First-principles data

Within LAK, LaIrGa3 in I4mm is found to have a density of states within about 0.2 eV of the Fermi energy of 0.555 states/eV per atom.

Within r2SCAN+SOC, hexagonal LaCu2Zn3 in P6/mmm is found to have a density of states within about 0.2 eV of the Fermi energy of 0.482 states/eV per atom.

Ca2Ir3As in R-3m was studied in r²SCAN, where its density of states within about 0.2 eV of the Fermi energy equals 0.468 states/eV per atom.

Within DFT-LDA, fluorite-type CoSi2 in Fm-3m (+1% (110) biaxial strain) is found to have a density of states within about 0.2 eV of the Fermi energy of 0.342 states/eV per atom, a Fermi-surface average of vF of 7.477 10⁵ m/s, an energy relative to the unstrained structure of 2.520 meV/atom and a half-trace of the in-plane stress tensor (compression negative) of 3.148 GPa.

Within optPBE-vdW, AgCu2I4 in P-42m (-1.2% biaxial strain in the (001) plane) (remark: doubtful: the average over energy may be far from the value at the Fermi level itself, and can even change the other way) is found to have a density of states within about 0.2 eV of the Fermi energy of 0.773 states/eV per atom.

rhombohedral CaTiSb2 in R3m was studied in r²SCAN, where its density of states within about 0.2 eV of the Fermi energy equals 0.388 states/eV per atom and its Fermi-surface average of vF equals 3.921 10⁵ m/s.

Within DFT-LDA, monoclinic LiReCl6 in C2/m is found to have a density of states within about 0.2 eV of the Fermi energy of 0.550 states/eV per atom, a spin polarization near the Fermi level of 93.86 % and a highest spin magnetic moment among all atomic sites of 1.483 μ_B.

Within r2SCAN-L, tetragonal ThSiSe in I4/mmm ([110], [001] shear strain component = +4.5%) is found to have a density of states within about 0.2 eV of the Fermi energy of 0.131 states/eV per atom, an energy relative to the unstrained structure of 8.818 meV/atom and a shear stress of 2.645 GPa.

hexagonal YHfPt4Zn2 in P-6m2 was studied in MS2, where its density of states within about 0.2 eV of the Fermi energy equals 0.394 states/eV per atom.

Within TM, orthorhombic Sc3AlO in Cmmm is found to have a density of states within about 0.2 eV of the Fermi energy of 0.528 states/eV per atom.

Within HSE, trigonal Ta4WC2N3 in P3m1 is found to have a density of states within about 0.2 eV of the Fermi energy of 0.200 states/eV per atom.

Within GGA-PBEsol, AgLaCu in P4/nmm is found to have a density of states within about 0.2 eV of the Fermi energy of 0.957 states/eV per atom, a G_VRH of 18.18 GPa, a Young's modulus (Voigt–Reuss–Hill average) of 49.36 GPa, an elastic modulus C11 of 72.48 GPa, an elastic modulus C12 of 44.37 GPa and an elastic modulus C13 of 51.41 GPa.

Within HSE, ZrNi2Si2 in I4/mmm (-1.2% biaxial strain in the (001) plane) is found to have a density of states within about 0.2 eV of the Fermi energy of 0.380 states/eV per atom, an energy relative to the unstrained structure of 2.765 meV/atom and a half-trace of the in-plane stress tensor (compression negative) of -2.930 GPa.

hexagonal NbIrIn in P-62m was studied in SG4, where its density of states within about 0.2 eV of the Fermi energy equals 0.421 states/eV per atom.

Within HSEsol, cubic Sn7C in P-43m ([001], [110] shear strain component = +3%) is found to have a density of states within about 0.2 eV of the Fermi energy of 0.169 states/eV per atom, an energy relative to the unstrained structure of 2.649 meV/atom and a shear stress of 1.027 GPa.

Within GGA-PBEsol, tetragonal LiO in P42/mmc (at the lattice parameters of AgO) is found to have a density of states within about 0.2 eV of the Fermi energy of 1.239 states/eV per atom, a Fermi-surface average of vF of 2.276 10⁵ m/s, an orientationally averaged unscreened plasma frequency of 4.238 eV, an ab-plane unscreened plasma frequency of 3.016 eV, a free-carrier plasma energy in the c direction of 5.974 eV and a ρ0λ averaged over transport directions of 9.062 10⁻¹⁶ Ω m².

trigonal ZrHf2Se4Te2 in P3m1 (at the lattice parameters of ZrPt2Se4Te2) was studied in r2SCAN+rVV10+SOC, where its density of states within about 0.2 eV of the Fermi energy equals 0.192 states/eV per atom.

orthorhombic HfTaW2C4 in Cmmm was studied in r²SCAN, where its density of states within about 0.2 eV of the Fermi energy equals 0.344 states/eV per atom.

Within DFT-LDA, Mn3Mo in Immm (remark: doubtful) is found to have a density of states within about 0.2 eV of the Fermi energy of 1.785 states/eV per atom, a Fermi-surface average of vF of 1.637 10⁵ m/s, a spin polarization near the Fermi level of 45.55 % and a highest spin magnetic moment among all atomic sites of 1.664 μ_B.

orthorhombic CuAl5 in Pmmm (at the lattice parameters of AgAl5) was studied in vdW-DF-cx, where its density of states within about 0.2 eV of the Fermi energy equals 0.354 states/eV per atom.

trigonal Al3AsSb2 in P-3m1 was studied in GGA-PBEsol, where its density of states within about 0.2 eV of the Fermi energy equals 0.399 states/eV per atom, its G_VRH equals 27.54 GPa, its Young's modulus (Voigt–Reuss–Hill average) equals 73.44 GPa, its elastic modulus C11 equals 108.8 GPa, its elastic modulus C12 equals 50.57 GPa and its elastic modulus C13 equals 57.99 GPa.

Within MN12-SX, cubic NiAg7 in Fm-3m is found to have a density of states within about 0.2 eV of the Fermi energy of 0.212 states/eV per atom.

Within rev-vdW-DF2, Ta3NbRh4In2 in Amm2 (+0.8% biaxial strain in the (010) plane) is found to have a density of states within about 0.2 eV of the Fermi energy of 0.746 states/eV per atom.

Within GGA-PBEsol, Cu3PSe4 in P-43m is found to have a density of states within about 0.2 eV of the Fermi energy of 0.325 states/eV per atom, a G_VRH of 23.58 GPa, a Young's modulus (Voigt–Reuss–Hill average) of 63.90 GPa, an elastic modulus C11 of 92.94 GPa, an elastic modulus C12 of 63.60 GPa and an elastic modulus C44 of 32.42 GPa.